Computed values

Rb4TeHI in I4mm was studied in HSE06, where its frequency of the highest optical mode at Γ in the computed cell equals 636.0 cm-1.

Within HISS+SOC, IrKSe2 in R3m is found to have a computed VBM–CBM gap of 2.42 eV.